Crystal, Space group, Method, Linear dichroism of the O K edge [Mb], Depth of the O K edge's first peak under the conduction band by the Bethe-Salpeter equation [eV]
(NO)(BF₄), No. 62, BSE on r2SCAN, 11.92, 8.2
(OF2)(PF5), P-1, BSE on r2SCAN, 24.13, 8.9